Calculated properties

* MgAl10O16 (R3m): DFT (r2SCAN) refractive index for light polarized perpendicular to the c axis 1.733, refractive index n_c (E ∥ c) 1.721 [experimental value: MgAl10O16 (spinel, Fd-3m): refractive index = 1.729 (at 589 nm, synthetic, MgO.5Al2O3), refractive index = 1.729 (at 589 nm, synthetic)]
* CuAlTeS (Cc): DFT (r2SCAN) refractive index with the optical electric field at polar angle 43° from the z-axis and azimuthal angle 180° from the x-axis 2.731, refractive index with the optical electric field at polar angle 47° from the z-axis and azimuthal angle 0° from the x-axis 2.748
* BeS (P63mc): DFT (r2SCAN) refractive index for light polarized perpendicular to the c axis 2.224, refractive index n_c (E ∥ c) 2.229
* Al7BN8 (Cm): DFT (r2SCAN) refractive index with the optical electric field at polar angle 0° from the z-axis and azimuthal angle 0° from the x-axis 2.078